a-InGaZnO₄ (cooling rate 270 K/ps), O atom (bonded to 3 In and 1 Zn at 2.07 to 2.24 Å), defect-free quenched configuration #1 | HSE06 on r2SCAN geometries (remark: such values missed their lab check; a learned potential made the glass) | quadrupole coupling C_Q of ¹⁷O: 3.85 MHz